DFT results

Within r²SCAN, an added fluorine atom in amorphous W2N (single-cell value, strongest binding site, W neighbor distances 2.14/2.19/2.46/2.70 Å, w/o ZPE) (remark: not checked against measurements; a cell of the glass isn't fully settled; a most stable site has a host atom moved to another place, and a lower one may have been missed; a learned potential made the glass) is found to have an energy change per atom on dissolving from F2 gas into the most stable site of -3.36 eV.
Within HSE06 on r2SCAN geometries, an In atom (bonded to 4 O and 1 H; to 5 O without the defect; 1.88 Å from the defect) at interstitial H (charge -1; as H on metal; nearest metals Zn at 1.7 Å, In at 1.9 Å, Zn at 2.9 Å, Zn at 3.4 Å and Ga at 3.5 Å) in a-InGaZnO (In:Ga:Zn = 2:1:3) (remark: such values missed their lab check, which had only other elements; a learned potential made the glass; usually not the lowest form at this charge; includes a lasting rearrangement of the glass) is found to have a quadrupole coupling constant C_Q of ¹¹⁵In of 234 MHz.
Ir on Mo's site in MoSi2 (space group I4/mmm) (rich limits set by the pure elements or spontaneous vacancies, ignoring other compounds) was studied in PBEsol on r2SCAN geometries (remark: not checked against measurements; may not be converged with the cell's size), where its solution energy of Ir under Mo-rich conditions, relative to bulk Ir equals 1.23 eV and its solution energy of Ir under Si-rich conditions, relative to bulk Ir equals -0.58 eV.
Within RPBE-D3//r2SCAN+rVV10, BCl3 adsorbed on hydroxylated monoclinic ZrO2(-111), with 2.3 terminal OH, 2.3 bridging OH and 2.3 H2O per nm² (undissociated, 0.75 molecules/nm²) (remark: not checked against measurements; a bond of the surface opens) is found to have an Ead (negative values indicate attraction to the surface) of -1.71 eV.